Calculated properties

| Crystal | Theory | Remark | Mean cation coordination number | Mean bond distance [angstrom] | ΔEf [eV atom⁻¹] |
|---|---|---|---|---|---|
| amorphous Nb84La16 oxide | r2SCAN+rVV10 | a learned potential made the glass | 5.933 | 2.073 | -2.998 |
| amorphous Ta/W-doped Nb2O5 (13 cation % Ta and 11 cation % W) | r2SCAN+rVV10 | a learned potential made the glass | 5.451 | 1.942 | -2.775 |